Simulation summary

[r2SCAN+U] Na2FeAlSi4O12 (C2): shear modulus of elasticity = 78 GPa, Young's modulus of elasticity = 195 GPa
[DFT (r2SCAN)] Sc3BO6 (Pnma): density = 3.70 g cm⁻³, ΔE vs. competing phases = 32 meV atom⁻¹, cohesive energy (E_coh) = 7.06 eV atom⁻¹
[r2SCAN+rVV10] Ca4Al6O13 (I-43m), (111) surface (remark: may be polar): surface energy σ = 1.6 J m-2
[DFT (r2SCAN)] K2NiP2 (Cmcm): bulk modulus = 27 GPa
[DFT (PBEsol)] CaNi4B(21-30) surface (P6/mmm), spin-unpolarized: surface energy σ = 2.1 J m-2
[G0W0@r2SCAN] diamond-cubic Ge (Fd-3m), start: r²SCAN: lowest direct QP gap from one-shot GW starting from r2SCAN = 0.71 eV, Eg,dir − Eg (G0W0 on r2SCAN) = 0.00 eV
[DFT (LDA)] Sc2PtSi (Amm2): density = 7.40 g cm⁻³, ΔE vs. competing phases = 25 meV atom⁻¹, D(EF) = 0.50 per eV per atom
[r2SCAN+D4] SiTe (Pnma): enthalpy of formation = 0.3 eV atom⁻¹
[DFT (r2SCAN)] Fe2Co4GaSi (R-3m), (11-20) surface: surface energy σ = 2.4 J m-2
[r2SCAN+D4] Er2PCl2 (P-3m1) (remark: 4f moments left out): net spin moment = 0.0 μB per atom
[DFT (r2SCAN)] BaMnCuAs2(203) surface (P4/nmm): E_vac − EF = 4.2 eV
[DFT (r2SCAN)] CaCdO2 (R-3m): density = 5.75 g cm⁻³, ΔE vs. competing phases = 1 meV atom⁻¹, cohesive energy (E_coh) = 4.46 eV atom⁻¹
[DFT (r2SCAN)] RuCuGa2 (Cmme): density = 9.43 g cm⁻³, ΔE vs. competing phases = 45 meV atom⁻¹, cohesive energy (E_coh) = 4.25 eV atom⁻¹, D(EF) = 0.31 per eV per atom
[DFT (r2SCAN)] La9Co2In3 (P-3m1): V/N = 31 Å³ per atom
[DFT (r2SCAN)] HoTi53C27N27 (P1) (remark: 4f moments left out): net spin moment = 0.0 μB per atom
[DFT (r2SCAN)] AgCuHgSnTe4(110) surface (I-4): surface energy σ = 0.3 J m-2
[DFT (r2SCAN)] Nd2Ni2In (P4/mbm): density = 8.04 g cm⁻³, ΔE vs. competing phases = 25 meV atom⁻¹, D(EF) = 0.64 per eV per atom
[derived from HSE06, and from the study of self-trapping (r2SCAN, with the carrier's self-interaction removed), with any spin-orbit correction] Li4As2O7 (P-1): calculated bandgap with any SOC correction, minus the depth of the hole polaron level = 3.30 eV
[DFT (r2SCAN)] HfZr3N2 (P-3m1), dilute V dopant: ΔH_sol(V) = 0.98 eV, solution energy of V at the solubility limit = 1.12 eV, V-induced volume change per dopant atom = -5.0 Å^3
[DFT (r2SCAN)] Zr3Co8In (P3m1): density = 8.54 g cm⁻³, ΔE vs. competing phases = 53 meV atom⁻¹, cohesive energy (E_coh) = 4.96 eV atom⁻¹, D(EF) = 0.96 per eV per atom
[DFT (r2SCAN)] Sc2Se5O13 (P-1): net spin moment = 0.0 μB per atom
[PET-MAD, by classical dynamics] Sc6Sb5Te (C2/m), temperature: 1200: mean linear thermal expansion coefficient from 300 to 1200 K by molecular dynamics with a universal interatomic potential = 12.7 ppm/K
[DFT (r2SCAN)] Ti3Ta3N (Fd-3m): density = 10.62 g cm⁻³, ΔE vs. competing phases = 321 meV atom⁻¹, cohesive energy (E_coh) = 6.41 eV atom⁻¹, D(EF) = 0.95 per eV per atom
[DFT (r2SCAN)] Mn4FeAl5 (P4/m): bulk modulus = 105 GPa